Computed values

r2SCAN+rVV10 shifted to the HSE06 gap run on C13H18N8 (P-1) finished: refractive index at 589 nm (at 27° from c) = 1.62, refractive index at 589 nm (at 23° from a) = 1.77, refractive index at 589 nm (at 28° from b) = 1.94
r2SCAN run on Sc4MgSnC2 (P-6m2) finished: colour CIELAB (L*) = 75, colour CIELAB (a*) = 1, colour CIELAB (b*) = 11, colour CIELAB (C*) = 11
r2SCAN shifted to the HSE06 gap run on RaAg2O4 (I4_1/a) finished: calculated onset above band gap = 0.05 eV, onset of direct absorption at 10 per μm = 2.79 eV, direct absorption at 589 nm = 0.00 per μm, efficiency of an ideal solar cell 0.5 μm thick by direct absorption = 13.0 %
r2SCAN+U run on Cu3O2F2 (P2_1/c) finished: volume = 11 Å³ per atom
r2SCAN run on Cu3Te2 (P21/m) finished: permittivity at 633 nm (ε1) = 8.2, permittivity at 633 nm (ε2) = 4.5
r2SCAN+U run on Rb2Ni3InF12 (R-3m) finished: electrons per atom (filled shells, Rb 4p) = 6.0, band centre from the Fermi level (filled shells, Rb 4p) = -8.76 eV, electrons per atom (filled shells, Ni 3d) = 8.0, band centre from the Fermi level (filled shells, Ni 3d) = -2.35 eV, electrons per atom (filled shells, In 5s) = 0.4, band centre from the Fermi level (filled shells, In 5s) = -5.77 eV
r2SCAN run on Sc2GeSe4 (Fd-3m) finished: r2SCAN gap without the coupling = 0.82 eV
r2SCAN + spin-orbit coupling run on SrCaH2Cl2 (P4mm) finished: valence spin splitting = 0.00 meV, conduction spin splitting = 0.00 meV
r2SCAN run on Ca2RhSnGe (C2/m) finished: mean interband ε2 from 800 to 2500 nm = 24
r2SCAN run on FrAsP2O8 (P-3) finished: distance to the next valence band = 0.00 eV
r2SCAN+rVV10 shifted to the HSE06 gap run on Li2SrI4 (C2/m) finished: onset of direct absorption at 1 per μm = 5.21 eV, calculated onset above band gap = 0.17 eV, onset of direct absorption at 10 per μm = 5.61 eV, direct absorption at 589 nm = 0.00 per μm, efficiency of an ideal solar cell 0.5 μm thick by direct absorption = 0.0 %
r2SCAN run on Zr5MoRu4 (P4/mmm) finished: interband ε2 (3 eV) = 20, interband ε2 (5 eV) = 13